Computed values

At the rev-vdW-DF2 level, ScHO₂ (Cmc2₁) (remark: doubtful) shows a me* of 1.73 m_e.
According to vdW-DF-cx, a 2D form of beta-zirconium chloronitride (number of layers: 1) has a me* of 0.58 m_e.
At the rVV10 level, a 2D form of GaInS₂ (P6₃mc) (2-layer slab) shows a me* of 0.20 m_e.
According to rVV10, a 2D form of In₂SeS (R3m) (2-layer slab) has a me* of 0.17 m_e.
According to DFT (PBEsol), K₃CsF₄ (Pm3̄m) has a me* of 0.50 m_e.
At the DFT (PBEsol) level, La2ScAlO6 (R-3) (remark: doubtful) shows a me* of 2.36 m_e.
According to PBE+D3(BJ), a 2D form of SnCdS₂ (R3m) (number of layers: 1) has a me* of 0.29 m_e.
At the DFT (PBEsol) level, InAlB₆N₈ (Cm) shows a me* of 0.61 m_e.